Simulation summary

Within transition-state theory on RPBE//r2SCAN+rVV10, the reaction Si2H6(g) → SiH3* + SiH3* (dissociative adsorption; SiH3 goes to the Ga atom and SiH3 to the As atom) at a threefold atom at the trench's edge and the dimer atom that it bears (bare Ga and bare As) on clean GaAs(001)-β2(2×4) (2.55 nm² cell) (remark: r2SCAN+rVV10 missed its lab check on barriers) is found to have a log10(rate/s⁻¹) per free site from the gas at 1 Torr, 400 °C of -10.0, a log10(rate/s⁻¹) per free site from the gas at 1 Torr, 550 °C of -7.8 and a log10(rate/s⁻¹) per free site from the gas at 1 Torr, 700 °C of -6.2.
Within transition-state theory on HSE06-D3(BJ)//r2SCAN+rVV10 with a ωB97M-V cluster correction, the etch step (*O)SiF3 + HCl(g) → *OH + SiClF3(g) (HCl breaking the last Si-O back bond; once the site has reacted with 2 HF) on SiO2 (amorphous, free surface OH: 1.4 nm⁻²) (at the Si that starts bonded to F at 1.56, F at 1.57, F at 1.58 and O at 1.59 Å, whose 1.59 Å bond breaks, 1.45 nm² cell) (remark: r2SCAN+rVV10 missed its lab check on barriers; one patch of a glass that a learned potential made; one site of one small amorphous model; the surface is metastable, as it has a lower form) is found to have a log10(r/s⁻¹) for barrier crossing per vacant site from the gas at 1 Torr and 25 °C of -16.0, a log10(r/s⁻¹) for barrier crossing per vacant site from the gas at 1 Torr and 250 °C of -8.3, a log10(r/s⁻¹) for barrier crossing per vacant site from the gas at 1 Torr and 600 °C of -4.2, a common logarithm of the rate coefficient in s⁻¹ for crossing the barrier from the adsorbed state at 25 °C of -11.9, a common logarithm of the rate coefficient in s⁻¹ for crossing the barrier from the adsorbed state at 250 °C of -1.8 and a common logarithm of the rate coefficient in s⁻¹ for crossing the barrier from the adsorbed state at 600 °C of 3.5.
Within transition-state theory on HSE06-D3(BJ)//r2SCAN+rVV10, the etch step *TiF3 + HF(g) → *TiF3-F + H (on 1 OH) (HF splitting its H-F bond; once the site has reacted with 3 HF) on bare anatase TiO2(001) (1.28 nm² cell) (remark: not checked against measurements; the surface is metastable, as it has a lower form) is found to have a log10(rate/s⁻¹) per free site, from the gas at 1 Torr and 600 °C of 4.0, a log10 of the unimolecular rate constant in s⁻¹ at 25 °C, adsorbed state to transition state of 8.3, a log10 of the unimolecular rate constant in s⁻¹ at 250 °C, adsorbed state to transition state of 10.1 and a log10 of the unimolecular rate constant in s⁻¹ at 600 °C, adsorbed state to transition state of 11.1.
The ligand transfer F* + SOCl2 → Cl* + SOFCl, which hands Cl to a top Si atom (originally bonded to 3 N and 1 F) on β-Si3N4(0001) with 6.0 F and 6.0 NH per nm² (1.50 nm² cell) was studied in transition-state theory on RPBE//r2SCAN+rVV10 (remark: r2SCAN+rVV10 missed its lab check on barriers; a lower path may exist), where its log10(rate/s⁻¹) per free site, from the gas at 1 Torr and 150 °C equals -39.0, its log10(rate/s⁻¹) per free site, from the gas at 1 Torr and 250 °C equals -31.5 and its log10(rate/s⁻¹) per free site, from the gas at 1 Torr and 350 °C equals -26.3.